DFT results

In on Si's site near the interface of amorphous SiO2 on amorphous InGaZnO4, 5.5 Å into the amorphous SiO2 from interface 1, at a site bonded to 4 O
functional: HSE06 hybrid DFT
remark: one site in one model; this method missed its lab check
E_t − E_v (0/-1), a-InGaZnO₄: 0.93 eV
separation between the amorphous InGaZnO₄ conduction-band edge and the 0/-1 trap level, E_C − E_t: 1.70 eV
E_t − E_v (0/-1), a-SiO₂: 1.67 eV
separation between the amorphous SiO₂ conduction-band edge and the 0/-1 trap level, E_C − E_t: 5.80 eV

an O vacancy with 2 N in place of 2 O beside it near the interface of amorphous Al2O3 on amorphous InGaZnO4, 0.4 Å into the amorphous Al2O3 from interface 2
functional: TASK
remark: one site in one model; a metastable level in HSE06; involves a charge at which two N have bonded as N2 or its anion; a nearby site is lower; a lower state of another sort isn't counted; includes a wider rearrangement of the stack; an unsure charge correction; the same calculation in HSE06 missed its lab check
E_t − E_v (+5/+4), a-InGaZnO₄: 1.71 eV